{"formula": "free-standing rutile (P42/mnm) TiO2(100) slab with 6 cation layers", "case": "2×2 cell, with 1 × (O replaced by 2 Cl) on each face per 54 Å² cell", "xc": "one-shot HSE06 on r2SCAN+rVV10 orbitals and geometries", "remark": "not checked against measurements", "surface energy (mean of both faces, relative to the crystal and free HCl and H2O at 0 K) [J/m²]": 0.60, "energy change from the bare film (per O replaced by 2 Cl, taking up HCl and giving off H2O, negative if favorable) [eV]": -0.506, "change in ionisation energy from the bare film (from the bulk band edge, mean of both faces) [eV]": 0.37}
{"formula": "sinoite (Si2N2O)", "case": "B-N pair (B_Si–N_O), charge +1, spin 1/2, about C1 symmetry, nucleus: N with 1 N at 1.53 Å and 3 Si at 1.77 to 1.83 Å, 1.53 Å from the atom with the most spin", "xc": "DD-PBE0 on HSE06 geometries", "isotropic ¹⁴N hyperfine coupling a [MHz]": -2.50, "axial ¹⁴N hyperfine coupling b (A∥ = a + 2b) [MHz]": 3.65, "quadrupole coupling eQVzz/h of ¹⁴N [MHz]": 3.74, "net spin on the atom (in its Voronoi cell) [electrons]": 0.044}